Computed values

[PBE] Ba2Ta2O7 (Fd-3m): electron effective mass = 0.80 m0